Calculated properties

| Formula | Symmetry | Functional | Lowest optical phonon frequency at Γ (imaginary shown as negative) [cm^-1] |
|---|---|---|---|
| ZnMg2N2 | #12 | GGA-PBEsol | 106.8 |